Compound & Symmetry & Functional & Result \\
\hline
V$_{7}$Co & I4/mmm & r²SCAN & avg. Bader vol. (V) 12.3 Å³; avg. Bader vol. (Co) 15.8 Å³ \\
C12H22N2O3S & Pc & r²SCAN+rVV10 & avg. Bader vol. (C) 9.8 Å³; avg. Bader vol. (H) 6.0 Å³; avg. Bader vol. (O) 17.3 Å³; avg. Bader vol. (N) 13.8 Å³; avg. Bader vol. (S) 5.2 Å³ \\